[SevenNet-l3i5 (machine-learned potential)] Ga5N2PSb2 in Cm: bulk modulus = 56 GPa
[PET-OMAD-S+D3(BJ) (machine-learned potential)] ordered Sn0.75Ge0.25S1.75Se0.25 in P3m1: bulk modulus = 46 GPa